With mBEEF, we obtain for Cd₂Hg₃Zn₃S₈ (space group P4̄) a calculated widest band gap in the vicinity of the Fermi level of 1.305 eV and a calculated energy of the lowest unoccupied state relative to the highest occupied state of 1.305 eV.
Calculations on Cd₅Zn₃S₇Te (space group Cm) with hybrid DFT (HSE06) yield a calculated widest band gap in the vicinity of the Fermi level of 2.012 eV and a calculated energy of the lowest unoccupied state relative to the highest occupied state of 2.012 eV.
Calculations on a neutral Ag vacancy in a sheet of AgCoCl3 (20-atom cell) with hybrid DFT (HSE06) (remark: not the ground state) yield a calculated widest band gap in the vicinity of the Fermi level of 2.348 eV, a calculated energy of the lowest unoccupied state relative to the highest occupied state of 0.000 eV, a net spin magnetisation per cell of 13 Bohr magnetons and a largest atomic spin magnetic moment of 2.562 Bohr magnetons.
Calculations on n = 2 Ruddlesden–Popper Sr₃Ti₂O₇ with evGW0@r2SCAN yield a calculated widest band gap in the vicinity of the Fermi level of 3.815 eV and a calculated energy of the lowest unoccupied state relative to the highest occupied state of 3.815 eV. As measured, Sr3Ti2O7 (I4/mmm) has a band gap of 3.2 eV (layered perovskite).
Calculations on a neutral V_P center (site 3 of 7) in In₄Ga₂AlP₇ (space group R3m) (42-atom host supercell) with hybrid DFT (HSE06) (remark: doubtful) yield a calculated widest band gap in the vicinity of the Fermi level of 0.731 eV and a net spin magnetisation per cell of 1 Bohr magnetons.
With r2SCAN+D3(BJ), we obtain for a neutral S_C center (2-fold site) in H₈CdC₄N₆S₄ (space group P1̄) (46-atom host supercell) a calculated widest band gap in the vicinity of the Fermi level of 2.137 eV and a calculated energy of the lowest unoccupied state relative to the highest occupied state of 2.137 eV.
Calculations on Mg2Cd4Zn2PTe7 (space group Cm) (far pair) with r2SCAN+D4 yield a calculated widest band gap in the vicinity of the Fermi level of 1.573 eV and a calculated energy of the lowest unoccupied state relative to the highest occupied state of 0.000 eV.
Calculations on a S_O center (next to 2 Cu) in YCuO₃ (space group Pbcm) (on 1 of 24 sublattice sites) with hybrid DFT (HSE06) yield a calculated widest band gap in the vicinity of the Fermi level of 2.287 eV and a calculated energy of the lowest unoccupied state relative to the highest occupied state of 2.287 eV.